Simulation summary

MACE-MPA-0 (machine-learned potential) gives AlGa2Ir3 (space group P4/mmm) a lowest zone-center optical phonon frequency (negative if imaginary) of 70.89 1/cm.

r2SCAN meta-GGA predicts that NbTa (space group Cmme) has a calculated density of 12.60 g cm⁻³, a mean nearest-neighbor separation of 2.857 Å, an a of 3.307 Å, a cell length b of 4.671 Å, a lattice constant c of 9.343 Å and a ⟨dNN⟩ (Nb site, 14-fold coordination) of 3.054 Å.